First-principles data

N12 gives Mg2HgSSe2 in P3m1 a conduction-band effective mass of 0.12 mₑ.

DFT-r2SCAN predicts that tetragonal Ti₂FeCoAl₈ in I4/mmm (in the Mn₂FeCoAl₈ lattice) has a net magnetic moment μ of 0.06 μB/atom.

PET-OMAD-S (machine-learned potential) gives cubic TaSi in P2₁3 a polycrystalline P-wave velocity of 5.245 km s⁻¹, a S-wave velocity of the polycrystalline material of 2.831 km s⁻¹ and a θ_D from the mean sound velocity of 376.7 K.

DSH predicts that tetragonal Ba₃Lu₂O₆ in I4/mmm (in the Ba₃In₂O₆ lattice) has a computed bandgap of 5.40 eV.